Relaxed structures from a DFT study of interstitial H near the interface of pseudomorphic Al0.5Ga0.5N on GaN(0001)

They can include metastable forms and reference structures, such as a clean host or a free molecule. Learned potentials proposed many of the starting structures, and made any amorphous part.

A periodic cell (Al40Ga120HN160, charge +1), relaxed in r2SCAN:
321
Lattice="12.7344 0 0 0 11.0283 0 0 0 25.6158" pbc="T T T"
N 0.002 1.837 0.73
N 3.182 1.834 0.684
N 6.37 1.837 0.729
N 9.55 1.835 0.684
N 1.59 4.592 0.685
N 4.778 4.594 0.73
N 7.959 4.592 0.683
N 11.145 4.594 0.729
N -0.001 7.349 0.685
N 6.367 7.349 0.685
N 3.186 7.351 0.732
N 9.554 7.351 0.729
N 1.594 10.108 0.731
N 4.774 10.106 0.684
N 7.962 10.108 0.729
N 11.142 10.106 0.684
Ga 1.597 0.92 1.347
Ga 4.771 0.914 1.334
Ga 7.966 0.92 1.347
Ga 11.138 0.914 1.336
Ga 0.005 3.676 1.347
Ga 3.179 3.67 1.333
Ga 6.375 3.676 1.346
Ga 9.546 3.671 1.336
Ga 1.587 6.428 1.336
Ga 4.782 6.434 1.347
Ga 7.956 6.428 1.334
Ga 11.148 6.434 1.347
Ga 3.19 9.191 1.348
Ga 6.364 9.186 1.333
Ga 9.557 9.191 1.348
Ga 12.729 9.185 1.335
N 1.595 0.917 3.305
N 4.776 0.916 3.296
N 7.964 0.917 3.304
N 11.143 0.914 3.298
N 0.002 3.673 3.305
N 3.183 3.67 3.295
N 6.373 3.673 3.303
N 9.551 3.672 3.297
N 1.592 6.429 3.3
N 4.781 6.431 3.307
N 7.962 6.428 3.296
N 11.146 6.431 3.305
N 0 9.186 3.297
N 3.188 9.188 3.308
N 6.369 9.188 3.295
N 9.556 9.188 3.305
Ga 0 1.834 3.927
Ga 3.186 1.834 3.929
Ga 6.37 1.834 3.925
Ga 9.554 1.836 3.931
Ga 1.594 4.589 3.926
Ga 4.778 4.586 3.919
Ga 7.963 4.592 3.929
Ga 11.143 4.591 3.927
Ga 3.185 7.348 3.924
Ga 9.553 7.349 3.926
Ga 0.001 7.35 3.928
Ga 6.375 7.352 3.923
Ga 1.591 10.107 3.924
Ga 4.782 10.109 3.925
Ga 7.963 10.107 3.926
Ga 11.146 10.107 3.932
N 0.002 1.833 5.891
N 3.187 1.833 5.891
N 6.372 1.833 5.888
N 9.555 1.834 5.892
N 1.593 4.586 5.888
N 4.779 4.582 5.882
N 7.963 4.592 5.891
N 11.145 4.591 5.89
N 0.001 7.349 5.891
N 3.189 7.347 5.896
N 9.556 7.349 5.889
N 6.379 7.352 5.884
N 1.593 10.107 5.889
N 4.783 10.109 5.887
N 7.965 10.106 5.889
N 11.148 10.105 5.893
Ga 1.593 0.917 6.516
Ga 4.78 0.918 6.516
Ga 7.963 0.915 6.517
Ga 11.145 0.915 6.519
Ga 3.185 3.669 6.513
Ga 6.374 3.668 6.514
Ga 9.554 3.671 6.518
Ga 12.733 3.669 6.517
Ga 1.586 6.422 6.498
Ga 4.796 6.419 6.481
Ga 7.968 6.429 6.514
Ga 11.144 6.428 6.517
Ga 0.003 9.187 6.519
Ga 3.189 9.198 6.497
Ga 6.375 9.19 6.513
Ga 9.555 9.187 6.518
N 1.595 0.914 8.482
N 4.778 0.917 8.478
N 7.962 0.915 8.481
N 11.145 0.913 8.48
N 0.001 3.671 8.482
N 3.184 3.671 8.477
N 6.372 3.67 8.479
N 9.552 3.672 8.479
N 1.599 6.423 8.471
N 4.813 6.409 8.457
N 7.967 6.43 8.477
N 11.147 6.427 8.483
N 0.009 9.182 8.486
N 3.194 9.187 8.473
N 6.372 9.19 8.476
N 9.556 9.187 8.482
Ga 3.229 7.323 8.945
Ga 3.187 1.833 9.108
Ga 6.372 1.833 9.108
Ga 9.554 1.835 9.11
Ga 12.732 1.831 9.11
Ga 1.592 4.583 9.104
Ga 4.779 4.574 9.096
Ga 7.964 4.592 9.106
Ga 11.141 4.588 9.113
Ga -0.001 7.343 9.103
Ga 6.387 7.356 9.094
Ga 9.555 7.351 9.109
Ga 1.595 10.11 9.106
Ga 4.787 10.112 9.103
Ga 7.966 10.108 9.11
Ga 11.148 10.106 9.111
H 2.225 7.89 10.666
N 3.062 7.416 11.036
N 3.185 1.834 11.068
N 9.551 1.839 11.068
N 12.725 1.823 11.071
N 6.366 1.85 11.07
N 1.581 4.563 11.067
N 4.747 4.607 11.063
N 7.952 4.603 11.065
N 11.134 4.592 11.075
N 0.011 7.342 11.075
N 6.343 7.365 11.057
N 9.538 7.354 11.071
N 1.602 10.097 11.08
N 4.8 10.132 11.066
N 7.959 10.111 11.072
N 11.15 10.102 11.07
Ga 1.585 0.925 11.705
Ga 4.785 0.942 11.719
Ga 7.96 0.925 11.704
Ga 11.133 0.911 11.716
Ga 3.171 3.659 11.721
Ga 6.368 3.682 11.701
Ga 9.541 3.674 11.713
Ga 12.711 3.651 11.707
Ga 4.825 6.404 11.71
Ga 7.954 6.434 11.712
Ga 11.125 6.431 11.704
Ga 6.377 9.203 11.72
Ga 9.552 9.193 11.705
Ga 12.728 9.188 11.729
Ga 1.497 6.324 11.793
Ga 3.232 9.316 11.779
N 4.779 6.466 13.629
N 1.618 0.937 13.656
N 4.742 0.905 13.681
N 7.984 0.942 13.654
N 11.105 0.9 13.68
N 0.023 3.692 13.658
N 3.143 3.658 13.681
N 6.386 3.705 13.65
N 9.51 3.661 13.678
N 1.547 6.404 13.711
N 7.912 6.42 13.673
N 11.165 6.453 13.655
N 3.217 9.221 13.688
N 6.331 9.178 13.68
N 9.578 9.21 13.655
N 12.701 9.171 13.687
Al 3.179 1.836 14.272
Ga 6.366 1.846 14.281
Al 9.545 1.841 14.266
Ga 12.726 1.836 14.284
Al 1.581 4.576 14.291
Ga 4.764 4.594 14.281
Al 7.951 4.599 14.264
Ga 11.134 4.596 14.281
Ga 3.169 7.36 14.291
Al 6.36 7.362 14.265
Ga 9.542 7.356 14.279
Al 12.714 7.355 14.284
Ga 1.577 10.12 14.298
Al 4.786 10.123 14.29
Ga 7.96 10.116 14.281
Al 11.135 10.111 14.27
N 3.146 1.82 16.161
N 9.512 1.82 16.157
N 0.024 1.855 16.236
N 6.391 1.86 16.233
N 1.552 4.572 16.172
N 4.797 4.619 16.229
N 7.919 4.579 16.155
N 11.166 4.613 16.235
N 6.322 7.333 16.152
N 12.693 7.334 16.168
N 3.205 7.371 16.235
N 9.572 7.37 16.232
N 1.615 10.128 16.243
N 4.74 10.094 16.171
N 7.983 10.128 16.234
N 11.104 10.09 16.16
Al 1.591 0.925 16.812
Ga 4.764 0.92 16.817
Al 7.959 0.924 16.805
Ga 11.127 0.915 16.812
Ga 3.171 3.67 16.817
Al 6.367 3.683 16.804
Ga 9.535 3.672 16.809
Al 12.729 3.677 16.812
Ga 1.574 6.428 16.818
Al 4.773 6.438 16.81
Ga 7.943 6.429 16.809
Al 11.137 6.435 16.809
Al 3.184 9.197 16.812
Ga 6.357 9.186 16.815
Al 9.55 9.194 16.806
Ga 12.718 9.187 16.818
N 1.623 0.941 18.7
N 7.989 0.94 18.695
N 0.029 3.696 18.7
N 6.396 3.699 18.694
N 4.805 6.455 18.697
N 11.171 6.453 18.698
N 3.214 9.21 18.699
N 9.581 9.211 18.695
N 4.739 0.902 18.769
N 11.106 0.9 18.766
N 3.148 3.658 18.768
N 9.513 3.658 18.764
N 1.555 6.415 18.768
N 7.92 6.416 18.763
N 6.332 9.171 18.767
N 12.698 9.172 18.77
Ga 0.002 1.842 19.344
Al 3.175 1.836 19.343
Ga 6.372 1.845 19.342
Al 9.541 1.836 19.339
Al 1.582 4.592 19.341
Ga 4.779 4.6 19.344
Al 7.949 4.593 19.338
Ga 11.144 4.599 19.343
Al 6.358 7.35 19.341
Al 12.724 7.349 19.342
Ga 3.186 7.357 19.345
Ga 9.553 7.357 19.341
Ga 1.595 10.114 19.344
Al 4.768 10.107 19.341
Ga 7.963 10.115 19.341
Al 11.133 10.107 19.341
N 3.145 1.817 21.231
N 9.512 1.817 21.228
N 1.553 4.574 21.23
N 7.92 4.574 21.227
N 6.329 7.331 21.229
N 12.696 7.331 21.23
N 4.737 10.088 21.229
N 11.104 10.088 21.229
N 0.028 1.855 21.3
N 6.396 1.857 21.299
N 4.804 4.613 21.3
N 11.17 4.613 21.299
N 3.212 7.37 21.301
N 9.579 7.37 21.298
N 1.62 10.127 21.301
N 7.987 10.127 21.298
Al 1.593 0.921 21.872
Ga 4.764 0.913 21.87
Al 7.961 0.922 21.87
Ga 11.13 0.913 21.87
Al 0.001 3.678 21.871
Ga 3.172 3.671 21.871
Al 6.369 3.679 21.871
Ga 9.539 3.67 21.869
Ga 1.58 6.427 21.871
Al 4.777 6.436 21.872
Ga 7.947 6.427 21.87
Al 11.144 6.435 21.871
Al 3.186 9.193 21.872
Ga 6.356 9.185 21.87
Al 9.553 9.192 21.871
Ga 12.722 9.184 21.871
N 1.626 0.939 23.765
N 4.74 0.898 23.827
N 7.994 0.939 23.763
N 11.107 0.898 23.827
N 0.035 3.696 23.765
N 3.148 3.655 23.828
N 6.402 3.696 23.764
N 9.515 3.655 23.826
N 1.557 6.412 23.828
N 7.924 6.412 23.827
N 4.81 6.453 23.765
N 11.177 6.453 23.764
N 3.219 9.21 23.765
N 6.332 9.169 23.827
N 9.586 9.21 23.764
N 12.699 9.169 23.828
Ga 0.004 1.84 24.393
Al 3.18 1.835 24.401
Ga 6.372 1.84 24.392
Al 9.547 1.835 24.401
Al 1.588 4.592 24.402
Ga 4.78 4.597 24.393
Al 7.956 4.592 24.401
Ga 11.146 4.597 24.393
Al 6.364 7.349 24.401
Al 12.73 7.349 24.402
Ga 3.188 7.354 24.394
Ga 9.555 7.354 24.393
Ga 1.596 10.111 24.394
Al 4.772 10.106 24.401
Ga 7.964 10.111 24.392
Al 11.139 10.106 24.401

A periodic cell (Al40Ga120HN160, charge -1), relaxed in r2SCAN:
321
Lattice="12.7344 0 0 0 11.0283 0 0 0 25.6158" pbc="T T T"
N 0.004 1.839 0.722
N 3.185 1.839 0.677
N 6.371 1.842 0.727
N 9.55 1.839 0.677
N 1.593 4.595 0.675
N 4.78 4.598 0.722
N 7.958 4.595 0.677
N 11.146 4.597 0.72
N 0.001 7.354 0.674
N 3.189 7.356 0.722
N 6.368 7.355 0.677
N 9.553 7.356 0.722
N 1.596 10.112 0.72
N 4.777 10.113 0.679
N 7.962 10.114 0.724
N 11.143 10.11 0.674
Ga 4.772 0.92 1.343
Ga 11.137 0.917 1.338
Ga 0.008 3.68 1.347
Ga 3.182 3.675 1.338
Ga 9.546 3.675 1.338
Ga 1.589 6.432 1.334
Ga 4.785 6.437 1.349
Ga 7.954 6.431 1.337
Ga 11.15 6.439 1.346
Ga 3.191 9.198 1.349
Ga 6.364 9.19 1.341
Ga 9.558 9.198 1.349
Ga 12.731 9.19 1.335
Ga 1.602 0.923 1.35
Ga 7.967 0.926 1.355
Ga 6.375 3.683 1.356
N 1.601 0.918 3.298
N 4.776 0.923 3.298
N 7.963 0.925 3.306
N 11.138 0.916 3.291
N 0.004 3.675 3.293
N 3.187 3.676 3.29
N 6.371 3.681 3.306
N 9.549 3.676 3.29
N 1.595 6.435 3.285
N 4.783 6.434 3.297
N 7.955 6.431 3.289
N 11.144 6.438 3.292
N 0 9.194 3.287
N 3.189 9.198 3.296
N 6.367 9.193 3.296
N 9.553 9.198 3.296
Ga 0.002 1.831 3.925
Ga 3.185 1.843 3.946
Ga 6.369 1.842 3.942
Ga 9.556 1.843 3.946
Ga 1.596 4.597 3.931
Ga 4.774 4.596 3.943
Ga 7.965 4.597 3.946
Ga 11.143 4.596 3.927
Ga 0.003 7.356 3.93
Ga 3.191 7.357 3.923
Ga 6.37 7.355 3.94
Ga 9.546 7.357 3.923
Ga 1.592 10.108 3.94
Ga 4.778 10.115 3.942
Ga 7.961 10.114 3.938
Ga 11.147 10.109 3.943
N 0.002 1.817 5.867
N 3.182 1.845 5.899
N 6.369 1.845 5.895
N 9.558 1.845 5.899
N 1.593 4.597 5.872
N 4.773 4.596 5.897
N 7.967 4.597 5.899
N 11.146 4.596 5.87
N 0.003 7.351 5.871
N 3.202 7.363 5.865
N 6.37 7.359 5.891
N 9.536 7.364 5.865
N 1.591 10.101 5.893
N 4.779 10.119 5.894
N 7.96 10.119 5.892
N 11.148 10.102 5.895
Ga 1.591 0.912 6.533
Ga 4.775 0.929 6.536
Ga 7.964 0.929 6.536
Ga 11.148 0.913 6.533
Ga 0.002 3.659 6.502
Ga 6.369 3.684 6.538
Ga 1.607 6.442 6.501
Ga 4.777 6.437 6.53
Ga 7.962 6.438 6.53
Ga 11.131 6.442 6.501
Ga 3.188 9.191 6.529
Ga 6.37 9.197 6.531
Ga 9.55 9.192 6.529
Ga 3.17 3.687 6.555
Ga 9.57 3.687 6.555
Ga 0.003 9.171 6.553
N 0.003 3.588 8.416
N 1.667 6.475 8.415
N 11.071 6.477 8.415
N 1.601 0.893 8.488
N 4.776 0.936 8.489
N 7.963 0.936 8.492
N 11.138 0.894 8.486
N 3.151 3.698 8.504
N 6.369 3.687 8.493
N 9.589 3.698 8.505
N 4.792 6.437 8.485
N 7.947 6.437 8.483
N 0.002 9.145 8.504
N 3.2 9.204 8.485
N 6.369 9.201 8.487
N 9.538 9.204 8.485
Ga 0.001 1.811 9.106
Ga 3.172 1.858 9.119
Ga 6.368 1.851 9.123
Ga 9.57 1.859 9.119
Ga 4.757 4.597 9.121
Ga 7.983 4.598 9.119
Ga 3.202 7.363 9.107
Ga 6.37 7.358 9.119
Ga 9.534 7.363 9.107
Ga 1.584 10.083 9.122
Ga 4.779 10.126 9.119
Ga 7.96 10.125 9.121
Ga 11.155 10.084 9.12
Ga 1.488 4.657 9.152
Ga 11.253 4.657 9.155
Ga 0.003 7.229 9.152
H 0 5.513 9.787
N 0 1.842 11.078
N 3.196 1.836 11.08
N 6.367 1.838 11.086
N 9.547 1.836 11.08
N 1.638 4.575 11.135
N 4.782 4.596 11.085
N 7.956 4.598 11.08
N 11.101 4.572 11.142
N 0.004 7.404 11.135
N 3.182 7.352 11.077
N 6.372 7.355 11.079
N 9.553 7.352 11.077
N 1.596 10.119 11.087
N 4.781 10.11 11.078
N 7.957 10.107 11.084
N 11.143 10.121 11.081
Ga 1.597 0.93 11.703
Ga 4.776 0.916 11.716
Ga 7.962 0.918 11.706
Ga 11.141 0.928 11.713
Ga 0.003 3.69 11.708
Ga 3.204 3.667 11.733
Ga 6.371 3.681 11.706
Ga 9.531 3.667 11.734
Ga 1.582 6.429 11.718
Ga 4.775 6.435 11.704
Ga 7.963 6.433 11.714
Ga 11.156 6.431 11.709
Ga 0 9.216 11.734
Ga 3.183 9.191 11.704
Ga 6.367 9.188 11.715
Ga 9.558 9.19 11.704
N 1.628 0.943 13.666
N 4.748 0.9 13.69
N 7.991 0.937 13.666
N 11.111 0.906 13.69
N 0.034 3.695 13.675
N 3.167 3.654 13.708
N 6.401 3.696 13.667
N 9.509 3.654 13.709
N 1.565 6.419 13.699
N 7.93 6.417 13.689
N 4.809 6.453 13.665
N 11.174 6.455 13.675
N 3.218 9.211 13.665
N 6.338 9.173 13.688
N 9.585 9.211 13.665
N 12.706 9.189 13.709
Ga 0.003 1.842 14.276
Al 3.189 1.838 14.271
Ga 6.371 1.841 14.276
Al 9.55 1.838 14.27
Al 1.598 4.596 14.262
Ga 4.782 4.598 14.281
Al 7.959 4.597 14.271
Ga 11.142 4.596 14.272
Al 0.003 7.359 14.261
Ga 3.186 7.355 14.276
Al 6.37 7.353 14.263
Ga 9.555 7.355 14.276
Ga 1.597 10.117 14.28
Al 4.778 10.11 14.264
Ga 7.962 10.11 14.275
Al 11.143 10.117 14.269
N 3.154 1.818 16.169
N 9.519 1.818 16.169
N 0.032 1.855 16.242
N 6.399 1.857 16.241
N 1.562 4.577 16.165
N 4.809 4.616 16.245
N 7.925 4.58 16.169
N 11.173 4.614 16.24
N 6.336 7.335 16.163
N 12.704 7.337 16.165
N 3.217 7.372 16.241
N 9.581 7.373 16.241
N 1.626 10.13 16.244
N 4.745 10.091 16.164
N 7.99 10.128 16.239
N 11.108 10.094 16.168
Al 1.598 0.923 16.802
Ga 4.771 0.915 16.805
Al 7.964 0.923 16.801
Ga 11.137 0.917 16.806
Al 0.006 3.681 16.796
Ga 3.178 3.674 16.802
Al 6.373 3.681 16.802
Ga 9.545 3.674 16.802
Ga 1.586 6.431 16.8
Al 4.782 6.439 16.801
Ga 7.953 6.432 16.805
Al 11.149 6.438 16.796
Al 3.191 9.195 16.8
Ga 6.361 9.187 16.803
Al 9.556 9.195 16.801
Ga 12.729 9.188 16.801
N 1.629 0.942 18.698
N 7.995 0.941 18.697
N 0.037 3.699 18.694
N 6.404 3.698 18.698
N 4.813 6.456 18.697
N 11.179 6.456 18.694
N 3.221 9.213 18.697
N 9.587 9.213 18.697
N 4.746 0.902 18.767
N 11.112 0.903 18.768
N 3.154 3.659 18.766
N 9.52 3.659 18.766
N 1.562 6.417 18.765
N 7.928 6.417 18.767
N 6.337 9.173 18.766
N 12.704 9.174 18.765
Ga 0.009 1.845 19.332
Al 3.182 1.838 19.332
Ga 6.377 1.844 19.334
Al 9.548 1.838 19.332
Al 1.589 4.595 19.33
Ga 4.785 4.602 19.332
Al 7.957 4.595 19.332
Ga 11.152 4.602 19.33
Ga 3.193 7.359 19.332
Al 6.365 7.352 19.333
Ga 9.56 7.358 19.332
Al 12.732 7.352 19.329
Ga 1.601 10.116 19.332
Al 4.773 10.108 19.333
Ga 7.968 10.115 19.333
Al 11.14 10.109 19.331
N 3.151 1.819 21.224
N 9.517 1.819 21.224
N 1.558 4.576 21.223
N 7.925 4.577 21.224
N 6.334 7.334 21.225
N 12.701 7.333 21.223
N 4.742 10.091 21.225
N 11.109 10.091 21.224
N 0.033 1.859 21.294
N 6.4 1.858 21.295
N 4.809 4.616 21.295
N 11.176 4.615 21.293
N 3.217 7.373 21.294
N 9.584 7.373 21.294
N 1.625 10.13 21.294
N 7.992 10.13 21.295
Al 1.598 0.924 21.863
Ga 4.769 0.916 21.864
Al 7.965 0.924 21.865
Ga 11.136 0.916 21.862
Al 0.006 3.681 21.863
Ga 3.177 3.673 21.862
Al 6.374 3.681 21.864
Ga 9.544 3.673 21.862
Ga 1.585 6.43 21.862
Al 4.782 6.438 21.864
Ga 7.952 6.43 21.863
Al 11.149 6.438 21.863
Al 3.19 9.195 21.864
Ga 6.36 9.188 21.864
Al 9.557 9.195 21.864
Ga 12.727 9.187 21.861
N 1.631 0.942 23.756
N 4.744 0.902 23.821
N 7.997 0.943 23.758
N 11.11 0.902 23.819
N 0.038 3.699 23.757
N 3.152 3.658 23.82
N 6.405 3.699 23.758
N 9.518 3.658 23.82
N 1.56 6.416 23.819
N 7.926 6.415 23.82
N 4.814 6.456 23.757
N 11.18 6.456 23.756
N 3.223 9.214 23.757
N 6.335 9.173 23.821
N 9.588 9.214 23.757
N 12.702 9.173 23.818
Ga 0.007 1.842 24.39
Al 3.183 1.838 24.398
Ga 6.374 1.844 24.393
Al 9.55 1.838 24.398
Al 1.591 4.595 24.396
Ga 4.783 4.6 24.39
Al 7.958 4.595 24.398
Ga 11.149 4.6 24.389
Al -0.001 7.353 24.396
Ga 3.192 7.358 24.39
Al 6.367 7.353 24.398
Ga 9.557 7.358 24.39
Ga 1.599 10.114 24.388
Al 4.775 10.111 24.399
Ga 7.966 10.115 24.392
Al 11.142 10.11 24.396

A periodic cell (Al40Ga120HN160, charge -1), relaxed in r2SCAN:
321
Lattice="12.7344 0 0 0 11.0283 0 0 0 25.6158" pbc="T T T"
N 3.179 1.839 0.672
N 6.366 1.841 0.717
N 9.547 1.841 0.676
N 12.732 1.843 0.722
N 1.586 4.596 0.674
N 4.774 4.596 0.72
N 7.955 4.596 0.674
N 11.141 4.6 0.725
N 3.181 7.355 0.718
N 6.363 7.353 0.673
N 9.55 7.355 0.72
N 12.728 7.353 0.674
N 1.589 10.114 0.72
N 4.771 10.111 0.672
N 7.959 10.114 0.72
N 11.138 10.112 0.675
Ga 1.594 0.927 1.347
Ga 4.767 0.919 1.333
Ga 7.961 0.927 1.347
Ga 11.134 0.919 1.338
Ga 3.173 3.674 1.336
Ga 6.372 3.68 1.348
Ga 9.542 3.677 1.341
Ga 1.582 6.432 1.336
Ga 4.778 6.437 1.345
Ga 7.952 6.432 1.336
Ga 3.185 9.196 1.344
Ga 6.359 9.19 1.332
Ga 9.555 9.194 1.347
Ga 12.724 9.188 1.335
Ga 0.002 3.683 1.353
Ga 11.145 6.44 1.354
N 1.589 0.927 3.294
N 4.77 0.922 3.285
N 7.959 0.927 3.294
N 11.137 0.922 3.293
N 3.174 3.673 3.288
N 6.37 3.675 3.296
N 9.546 3.68 3.296
N 12.733 3.683 3.303
N 1.584 6.433 3.288
N 4.774 6.432 3.291
N 7.956 6.433 3.288
N 11.141 6.438 3.304
N 3.18 9.194 3.29
N 6.365 9.192 3.282
N 9.553 9.191 3.295
N 12.725 9.188 3.287
Ga 3.183 1.838 3.941
Ga 6.362 1.837 3.938
Ga 9.548 1.844 3.94
Ga 12.731 1.843 3.936
Ga 1.591 4.6 3.944
Ga 4.771 4.588 3.923
Ga 7.955 4.6 3.944
Ga 11.139 4.599 3.94
Ga 0 7.354 3.944
Ga 3.179 7.353 3.925
Ga 6.366 7.354 3.928
Ga 9.544 7.353 3.941
Ga 1.582 10.114 3.921
Ga 4.773 10.113 3.927
Ga 7.961 10.114 3.921
Ga 11.14 10.112 3.938
N 3.183 1.83 5.892
N 6.361 1.83 5.89
N 9.549 1.848 5.892
N 12.729 1.848 5.89
N 1.593 4.602 5.896
N 4.772 4.573 5.864
N 7.952 4.602 5.896
N 11.139 4.602 5.893
N 0.002 7.353 5.896
N 3.181 7.353 5.868
N 6.363 7.354 5.87
N 9.542 7.353 5.895
N 1.571 10.12 5.863
N 4.772 10.108 5.869
N 7.972 10.12 5.863
N 11.14 10.115 5.889
Ga 1.586 0.92 6.527
Ga 7.957 0.92 6.527
Ga 11.139 0.926 6.529
Ga -0.001 3.686 6.534
Ga 3.183 3.669 6.531
Ga 6.361 3.669 6.53
Ga 9.545 3.686 6.534
Ga 4.772 6.416 6.499
Ga 11.139 6.441 6.536
Ga 3.167 9.198 6.499
Ga 6.377 9.199 6.499
Ga 9.547 9.194 6.527
Ga 12.731 9.195 6.528
Ga 4.772 0.9 6.551
Ga 1.606 6.444 6.553
Ga 7.939 6.444 6.553
N 4.772 6.344 8.414
N 3.107 9.233 8.414
N 6.437 9.232 8.412
N 1.573 0.932 8.483
N 4.772 0.874 8.502
N 7.97 0.932 8.483
N 11.139 0.93 8.485
N 6.37 3.65 8.486
N 3.173 3.65 8.484
N 9.546 3.693 8.487
N 12.732 3.693 8.489
N 11.139 6.444 8.491
N 1.624 6.455 8.502
N 7.92 6.455 8.503
N 9.562 9.194 8.483
N 12.716 9.194 8.481
Ga 3.19 1.813 9.117
Ga 6.354 1.811 9.12
Ga 9.548 1.854 9.117
Ga 12.73 1.853 9.119
Ga 1.605 4.615 9.117
Ga 4.771 4.567 9.104
Ga 7.941 4.615 9.117
Ga 11.138 4.608 9.121
Ga 0.018 7.355 9.117
Ga 9.526 7.353 9.119
Ga 4.773 9.986 9.149
Ga 1.569 10.119 9.105
Ga 7.972 10.119 9.105
Ga 11.14 10.114 9.117
Ga 3.288 7.413 9.152
Ga 6.256 7.414 9.15
H 4.769 8.269 9.785
N 3.178 1.85 11.079
N 6.365 1.847 11.085
N 9.551 1.838 11.076
N 12.727 1.836 11.082
N 1.582 4.593 11.078
N 4.769 4.599 11.075
N 7.966 4.593 11.078
N 11.137 4.595 11.084
N 3.136 7.328 11.139
N 6.408 7.331 11.133
N 9.552 7.353 11.084
N 12.726 7.355 11.078
N 1.588 10.109 11.075
N 7.951 10.109 11.075
N 11.141 10.112 11.077
N 4.774 10.16 11.132
Ga 1.593 0.919 11.702
Ga 4.77 0.944 11.732
Ga 7.953 0.919 11.701
Ga 11.137 0.917 11.713
Ga 3.177 3.684 11.711
Ga 6.366 3.687 11.701
Ga 9.546 3.672 11.714
Ga 12.731 3.675 11.704
Ga 1.567 6.423 11.732
Ga 4.773 6.447 11.706
Ga 7.973 6.423 11.732
Ga 11.14 6.438 11.704
Ga 3.191 9.187 11.706
Ga 6.352 9.185 11.716
Ga 9.544 9.192 11.701
Ga 12.733 9.19 11.712
N 1.62 0.94 13.663
N 4.741 0.918 13.706
N 7.988 0.94 13.663
N 11.108 0.901 13.686
N 0.026 3.694 13.664
N 3.147 3.663 13.688
N 6.397 3.7 13.664
N 9.518 3.657 13.688
N 1.545 6.411 13.706
N 7.937 6.411 13.706
N 4.803 6.451 13.673
N 11.171 6.453 13.665
N 3.209 9.212 13.672
N 6.335 9.176 13.697
N 9.579 9.21 13.663
N 12.699 9.174 13.687
Al 3.179 1.845 14.267
Ga 6.367 1.846 14.277
Al 9.548 1.838 14.262
Ga 12.732 1.839 14.273
Al 1.586 4.595 14.268
Ga 4.773 4.599 14.274
Al 7.959 4.595 14.268
Ga 11.14 4.598 14.274
Ga 3.178 7.353 14.27
Al 6.368 7.353 14.259
Ga 9.552 7.355 14.279
Al 12.728 7.354 14.268
Ga 1.59 10.112 14.274
Al 4.773 10.116 14.259
Ga 7.956 10.112 14.274
Al 11.139 10.11 14.261
N 3.144 1.823 16.166
N 9.515 1.82 16.162
N 0.025 1.857 16.237
N 6.396 1.859 16.241
N 1.554 4.575 16.167
N 4.802 4.612 16.24
N 7.924 4.575 16.167
N 11.169 4.614 16.238
N 6.332 7.334 16.163
N 12.695 7.337 16.167
N 3.208 7.371 16.238
N 9.579 7.373 16.242
N 1.616 10.13 16.239
N 4.739 10.094 16.163
N 7.987 10.129 16.239
N 11.106 10.092 16.161
Al 1.591 0.924 16.799
Ga 4.764 0.917 16.799
Al 7.96 0.923 16.798
Ga 11.131 0.916 16.801
Al 0 3.68 16.799
Ga 3.172 3.674 16.804
Al 6.368 3.68 16.8
Ga 9.54 3.672 16.802
Ga 1.58 6.431 16.8
Al 4.776 6.438 16.794
Ga 7.948 6.431 16.8
Al 11.143 6.438 16.8
Al 3.184 9.195 16.794
Ga 6.356 9.188 16.798
Al 9.552 9.196 16.799
Ga 12.723 9.189 16.802
N 1.623 0.942 18.695
N 7.991 0.942 18.694
N 0.031 3.698 18.695
N 6.399 3.699 18.696
N 4.807 6.456 18.692
N 11.174 6.455 18.696
N 3.215 9.213 18.692
N 9.583 9.213 18.695
N 4.74 0.903 18.763
N 11.107 0.902 18.764
N 3.148 3.66 18.766
N 9.516 3.659 18.765
N 1.556 6.417 18.764
N 7.924 6.417 18.764
N 6.332 9.174 18.762
N 12.698 9.174 18.765
Ga 0.004 1.844 19.331
Al 3.176 1.838 19.329
Ga 6.371 1.844 19.33
Al 9.543 1.837 19.33
Al 1.584 4.595 19.329
Ga 4.779 4.603 19.33
Al 7.952 4.595 19.33
Ga 11.147 4.601 19.331
Ga 3.188 7.359 19.328
Al 6.359 7.352 19.328
Ga 9.555 7.359 19.33
Al 12.727 7.352 19.33
Ga 1.596 10.116 19.33
Al 4.768 10.109 19.327
Ga 7.963 10.116 19.329
Al 11.135 10.109 19.331
N 3.144 1.819 21.222
N 9.512 1.82 21.223
N 1.552 4.577 21.222
N 7.921 4.577 21.222
N 6.328 7.334 21.221
N 12.695 7.334 21.222
N 4.737 10.091 21.22
N 11.104 10.091 21.223
N 0.028 1.859 21.293
N 6.396 1.858 21.292
N 4.804 4.616 21.292
N 11.171 4.615 21.293
N 3.212 7.372 21.291
N 9.579 7.373 21.292
N 1.62 10.13 21.292
N 7.987 10.13 21.292
Al 1.593 0.924 21.862
Ga 4.763 0.916 21.859
Al 7.96 0.924 21.862
Ga 11.13 0.916 21.862
Al 0.001 3.681 21.863
Ga 3.171 3.673 21.86
Al 6.369 3.681 21.861
Ga 9.539 3.673 21.862
Ga 1.58 6.43 21.86
Al 4.777 6.438 21.861
Ga 7.947 6.43 21.86
Al 11.144 6.438 21.862
Al 3.185 9.195 21.861
Ga 6.355 9.187 21.859
Al 9.552 9.195 21.862
Ga 12.722 9.187 21.861
N 1.624 0.943 23.755
N 4.738 0.902 23.816
N 7.993 0.943 23.755
N 11.105 0.902 23.819
N 0.032 3.7 23.756
N 3.146 3.659 23.817
N 6.401 3.7 23.754
N 9.514 3.659 23.819
N 1.554 6.415 23.817
N 7.922 6.415 23.817
N 4.808 6.456 23.754
N 11.175 6.456 23.755
N 3.216 9.214 23.754
N 6.33 9.173 23.817
N 9.584 9.213 23.755
N 12.696 9.172 23.818
Ga 0.002 1.844 24.39
Al 3.178 1.839 24.394
Ga 6.369 1.843 24.386
Al 9.545 1.84 24.397
Al 1.585 4.596 24.396
Ga 4.777 4.6 24.388
Al 7.953 4.596 24.396
Ga 11.145 4.601 24.391
Ga 3.185 7.357 24.387
Al 6.362 7.353 24.394
Ga 9.553 7.357 24.388
Al 12.728 7.352 24.396
Ga 1.593 10.115 24.387
Al 4.769 10.11 24.393
Ga 7.962 10.115 24.387
Al 11.137 10.11 24.396
